r2SCAN predicts that orthorhombic Sr$_{2}$InTiS$_{5}$ in Cmc2$_{1}$ has a modulus of rigidity (G) of 28.3 GPa, an E of 71.1 GPa, a transverse contraction ratio of 0.26, a mass density of 3.95 g/cm^3, a bulk modulus of elasticity of 48.6 GPa and a universal elastic anisotropy (A$_{U}$) of 0.26.